{"formula": "SiH₃SiH₂ on Rh(211) precovered with C5HF6O2 (hfac) at 1.7 per nm²", "case": "1.78 nm² cell, hfac: hexafluoroacetylacetonate", "xc": "r²SCAN+rVV10//rev-vdW-DF2", "remark": "the same calculation in rev-vdW-DF2 missed its lab check on clean surfaces; the layer rearranges into a higher form than its reference, and a lower one may exist; an adsorbate has partly split; an adsorbed state may be short-lived; the layer has a lower arrangement that the search missed; the search may have missed a lower arrangement of the layer; the slab's lower magnetic state isn't used", "formation energy w.r.t. SiH₄(g) + H₂(g) [eV]": -3.20}
{"formula": "adsorbed COOH on Me-amd-precovered (3.1 nm⁻²) Ru(0001)", "case": "1.59 nm² cell, Me-amd: N,N'-dimethylacetamidinate", "xc": "rev-vdW-DF2", "remark": "this method missed its lab check on clean surfaces", "ΔE_form with H₂O, CH₄ and H₂ gases as the energy reference [eV]": 1.21}
{"formula": "CH₂OH_ad on the iridium (111) facet already bearing Cp ligands at a surface density of 1.9 nm⁻²", "case": "surface cell area 1.61 nm²", "xc": "rev-vdW-DF2", "remark": "this method missed its lab check on clean surfaces; the layer has a lower arrangement that the search missed", "ΔE_form with CH₄, H₂O and H₂ gases as the energy reference [eV]": 0.91}